| formula | system | method | remark | Hf-I bond length (min) [angstrom] | longest Hf–I bond [angstrom] | d_min(Hf_ads–O_surf) [angstrom] | maximum Hf–O bond distance to the substrate [angstrom] | height relative to the topmost heavy atom of the surface before adsorption [angstrom] |
|---|---|---|---|---|---|---|---|---|
| clean α-Al2O3(0001) | Hf atom (in HfI3; bonded to 3 I, and to 3 O of the surface) of reacted HfI4 (split into HfI3 (on Al and O) and I (on Al)), adsorbed at a surface density of 0.73 × 10¹⁴ per cm² | r²SCAN+rVV10 | other products may be lower | 2.90 | 2.91 | 2.03 | 2.04 | 1.4 |